Calculated properties

When CdCu3O4 [R-3m] is calculated with r2SCAN, the E_f is -0.70 eV atom⁻¹. We ran MACE-MPA-0 (machine-learned potential) on Lu3NiAl3Ge2 [P-62m, no. 189] and found that its E_f is -0.75 eV atom⁻¹. We ran AM05 on BaAgCuBi2 [P4/nmm, no. 129] and found that its E_f is -0.38 eV atom⁻¹. When AgSn2Sb [Imma, no. 74] is calculated with r2SCAN, the E_f is 0.16 eV atom⁻¹. We ran LDA on NiWP2 [P63/mmc, no. 194] and found that its E_f is -0.59 eV atom⁻¹. When Pd10Au2In3Bi [Pmmm] is calculated with PBEsol, the E_f is -0.40 eV atom⁻¹. When InBiTe [Pnma, no. 62] is calculated with vdW-DF-cx (remark: doubtful: it includes the strain energy of another functional's geometry), the E_f is -0.21 eV atom⁻¹. We ran r2SCAN on Au3Hg2In3Se8 [P-4] and found that its E_f is -0.35 eV atom⁻¹. We ran RPA@r²SCAN on TiPt [R-3m, no. 166] and found that its E_f is -0.56 eV atom⁻¹. We ran r2SCAN on 2H-cesium nickel fluoride (FM) and found that its E_f is -2.59 eV atom⁻¹. We ran PET-OMat-S (machine-learned potential) on HfNi2Zn [P4/mmm, no. 123] and found that its E_f is -0.37 eV atom⁻¹. We ran PBEsol on Mg3La3IrPd2 [P-62m, no. 189] and found that its E_f is -0.58 eV atom⁻¹. When MoPt [Pmma] is calculated with TM, the E_f is -0.33 eV atom⁻¹. We ran vdW-DF3-opt2 on ZrSi5N8 [I-4, no. 82] and found that its E_f is -1.12 eV atom⁻¹. When Ti4Au [Fmmm, no. 69] is calculated with PBEsol (remark: doubtful: it relaxed to a cell whose proportions differ from the given one's by over 8%), the E_f is -0.19 eV atom⁻¹. We ran SevenNet-0 (machine-learned potential) on KCaHf2O6 [Cmmm] and found that its E_f is -2.94 eV atom⁻¹.